CuFe2S3 (Pnma), neutral Cu vacancy, 24-atom cell
functional: AM05
DOS within ~0.4 eV of E_F: 0.745 states/eV per atom
cell spin magnetic moment: 0.011 μ_B
maximum local spin moment: 0.089 μ_B

Si3C4 (Imm2), B at the C position (site 6 of 8), 12.5% B
functional: PBEsol
DOS within ~0.4 eV of E_F: 0.063 states/eV per atom

Pd6Au5In (Immm), neutral Pd vacancy (next to 6 Au, 2 In and 4 Pd), 36-atom cell
functional: PBEsol
DOS within ~0.4 eV of E_F: 0.564 states/eV per atom

PtNi5Ga2 (I4/mmm), Cu at the Pt position, 1 in 4
functional: PBEsol
DOS within ~0.4 eV of E_F: 0.960 states/eV per atom
spin polarization ratio near the Fermi energy: -23.29 %
cell spin magnetic moment: 4.895 μ_B
maximum local spin moment: 0.287 μ_B

UNi4Al (F-43m), neutral U on the Ni site, 24-atom cell
functional: r²SCAN+rVV10
DOS within ~0.4 eV of E_F: 1.172 states/eV per atom

LaNb2Fe9 (C2/m), Hf at the Nb position, 1 in 6
functional: r2SCAN
DOS within ~0.4 eV of E_F: 0.726 states/eV per atom
spin polarization ratio near the Fermi energy: -13.84 %
cell spin magnetic moment: 55.85 μ_B
maximum local spin moment: 2.719 μ_B

Y6In3O2 (I4/mmm)
functional: r²SCAN+rVV10
DOS within ~0.4 eV of E_F: 0.468 states/eV per atom

hafnium diantimonide (I4/mcm), Zr at the Hf position, 1 in 8
functional: r²SCAN+SOC
DOS within ~0.4 eV of E_F: 0.285 states/eV per atom

Hf4AuC2S (P-6m2)
functional: HSE06
DOS within ~0.4 eV of E_F: 0.373 states/eV per atom

RuCo3Si8 (Fmmm), Ni substituting for Co (site 2 of 2), 1 in 6
functional: HISS+SOC
DOS within ~0.4 eV of E_F: 0.283 states/eV per atom

TiW (Pmmn), neutral Ti vacancy (next to 6 Ti and 8 W), 32-atom cell
functional: r2SCAN
DOS within ~0.4 eV of E_F: 1.127 states/eV per atom

iron distannide (Fmmm), As at the Fe position, 1 in 12
functional: PBEsol
DOS within ~0.4 eV of E_F: 0.650 states/eV per atom
spin polarization ratio near the Fermi energy: 2.47 %
cell spin magnetic moment: 1.175 μ_B
maximum local spin moment: 1.821 μ_B

A15 V3Ge (Pm-3n), Sn at the vanadium position, 1 in 24
functional: HSE06
DOS within ~0.4 eV of E_F: 0.542 states/eV per atom

Ti2TaGe6 (C222), Si at the Ge position (next to 5 Ge, 1 Ta and 4 Ti), 1 in 24
functional: r2SCAN
DOS within ~0.4 eV of E_F: 0.322 states/eV per atom

Hf3Zr3CN3 (Cm), Ta at the Hf position (next to 3 N), 1 in 9
functional: MS-B86bl
DOS within ~0.4 eV of E_F: 0.450 states/eV per atom

Ni2MoGe3 (Pmc21), Al at the Ge position (next to 4 Mo and 2 Ni), 1 in 12
functional: HSE03
DOS within ~0.4 eV of E_F: 0.228 states/eV per atom